PtV4 (R-3m, #166) | PET-MAD-S 1.6 (machine-learned potential) | GH 66.57 GPa | Young's modulus (Voigt–Reuss–Hill average) 178.9 GPa | single-crystal elastic constant C11 285.6 GPa | single-crystal elastic constant C12 175.2 GPa | single-crystal elastic constant C13 131.4 GPa | single-crystal elastic constant C33 275.7 GPa
WPbRaO6 (P312, #149) | r²SCAN | formation enthalpy -2.09 eV per atom
Na3F2Cl (P-3m1, #164) | PET-MAD-S 1.6 (machine-learned potential) | single-crystal elastic constant C44 30.31 GPa | polycrystalline Poisson's ratio ν (Hill average) 0.247 | polycrystalline longitudinal sound velocity 5.327 km/s | transverse sound velocity vt of the polycrystalline aggregate 3.087 km/s | ΘD (elastic) 412.4 K
Sn3S2Se4 (P-3m1, #164), +1.5% (0001) biaxial strain | HSE06+D3 | a-axis length 3.815 angstrom | lattice constant c 18.58 angstrom | density 5.221 g cm⁻³ | mean NN distance 2.658 angstrom | minimum distance from S to its nearest neighbors 2.608 angstrom | maximum first-shell S–neighbour separation r_max 2.608 angstrom